DFT results

hexagonal YSeF (yttrium selenide fluoride) (space group P6₃/mmc, hexagonal), (112̄0) surface plane, 5.9 Å thick by r2SCAN+SOC => ionization energy 5.89 eV
orthorhombic BaCu₂HfSe₄(100) slab (space group I222, orthorhombic), 12.6 Å thick by sX-LDA => ionization energy 6.15 eV
K2TlBr3 (space group Immm), (001) surface, 7.0 Å film by HSE12 => ionization energy 5.62 eV
In4AlP2Sb3 (space group C2), (100) surface, 19.5 Å film by PBEsol+D3 => ionization energy 4.18 eV
InP (indium monophosphide), (100) thin film, thickness ≈ 14 Å, N substituted for the outermost P by PBEsol => ionization energy 4.93 eV
orthorhombic PtOF₂ (space group Pca2₁, orthorhombic), nanosheet, 2 monolayers by rVV10 => ionization energy 9.17 eV
monoclinic InAl₄As₂Sb₃(010) slab (space group Cm, monoclinic), 8.5 Å thick by rMS-RPBEl => ionization energy 4.99 eV
BaTeSe2 (space group C2/c), (001) surface, 3.6 Å film by HSE12 => ionization energy 5.24 eV
Rb2MgClBr3 (space group Immm), (100) surface, 10.0 Å film by HSE12+SOC => ionization energy 6.56 eV
monoclinic AgPbAsS₃(001) slab (space group P2₁/c, monoclinic), 3.6 Å thick by vdW-DF-C09 => ionization energy 5.02 eV
AgIn2AsSe2 (space group I-4m2), (100) surface, 8.5 Å film by HISS+SOC => ionization energy 5.28 eV
tetragonal Lu₂MoO₆(101) slab (space group I4̄2m, tetragonal), 11.6 Å thick by WC => ionization energy 6.37 eV
FeTeO3F (space group P21/c), (001) surface, 6.2 Å film by r2SCAN+rVV10 (remark: not the ground state) => ionization energy 5.52 eV
trigonal MgCd₂STe₂(112̄0) slab (space group P3m1, trigonal), 6.6 Å thick by HSE06 => ionization energy 6.11 eV
tetragonal AgCu₂PSe₄(100) slab (space group I4̄2m, tetragonal), 14.3 Å thick by PBEsol => ionization energy 5.24 eV
ZrP2O6F2 (space group P-3m1), sheet, 1 layer by r2SCAN+D3(BJ)-ATM => ionization energy 8.30 eV
monoclinic MnSnSe₄ (space group P2/m, monoclinic), nanosheet, 1L nanosheet by TASK => ionization energy 5.88 eV
Ga2Al3As2Sb3 (space group R3m), (11-20) surface, 6.3 Å film by HSE06 => ionization energy 5.35 eV
ordered Cd₀.₆Zn₀.₄S, (100) thin film, parent-cubic {110} orientation, thickness of about 8 Å, with replacement of the outermost sulfur by oxygen by r2SCAN => ionization energy 5.61 eV
Zn2STe (space group R3m), (11-20) surface, 6.1 Å film by WC => ionization energy 5.54 eV
rhombohedral RbNaTlBi(112̄0) slab (space group R3m, rhombohedral), 7.9 Å thick by HSE06 => ionization energy 3.24 eV
trigonal HfSnPtS₆ (space group P312, trigonal), nanosheet, 4 monolayers by EV93 (remark: doubtful: the cell may not be fully relaxed) => ionization energy 6.21 eV
rhombohedral Ga₂Al₃PAs₄(112̄0) slab (space group R3m, rhombohedral), 6.0 Å thick by PBEsol => ionization energy 5.30 eV
monoclinic ordered PtS₀.₅Te₁.₅ (space group C2/m, monoclinic), nanosheet, 1L nanosheet by LDA => ionization energy 4.81 eV
tetragonal MgHg₂Zn₂Se₅(100) slab (space group I4̄m2, tetragonal), 4.2 Å thick by r2SCAN+D4 => ionization energy 5.77 eV
orthorhombic GaAl₂As₂Sb(010) slab (space group Imm2, orthorhombic), 18.5 Å thick by HSE12s => ionization energy 5.13 eV
Bi2Sb3GaTe9 (space group Cm), sheet, 2 layers by N12 (remark: doubtful) => ionization energy 4.68 eV
monoclinic InRhF₆ (space group C2/m, monoclinic), nanosheet, 3 monolayers by HSE06+D3 => ionization energy 8.98 eV
monoclinic ZrSSe (space group P2/m, monoclinic), nanosheet, 3 monolayers by rVV10 => ionization energy 5.98 eV
rhombohedral Ca₂BiSb(112̄0) slab (space group R3m, rhombohedral), 7.3 Å thick by HSE06 => ionization energy 3.94 eV
SrYAuSe3, (010) film, about 8 Å thick (on the ordered crystal's own axes), with Te for the outermost Se by rev-vdW-DF2 => ionization energy 5.20 eV
monoclinic BeHg₄Te₅(010) slab (space group Cm, monoclinic), 6.7 Å thick by HSEsol => ionization energy 5.46 eV